DFT results

Formula; Symmetry; Method; Remark; top zone-centre optical mode [cm⁻¹]
EuFeTeO6; P-31c; r²SCAN+U; without LO-TO splitting; 699
Sc₃SbTe₃; I4₁32, No. 214; r²SCAN+rVV10; without LO-TO splitting; 235
Rh₃VS₄; P4̄3m, No. 215; DFT (r2SCAN); without LO-TO splitting; 435
AgMgScF₆; P3̄1c, No. 163; DFT (r2SCAN); without LO-TO splitting; 577
LaMoO₄; Cmcm, No. 63; r²SCAN+U; without LO-TO splitting; 825
ordered Ga₁.₅Al₀.₅O₃; R3̄, No. 148; DFT (r2SCAN); without LO-TO splitting; 741
Cs2Al2O(PO4)2; P-1; DFT (r2SCAN); without LO-TO splitting; 1209
KMoSbO₅; P2₁/c, No. 14; DFT (r2SCAN); without LO-TO splitting; 947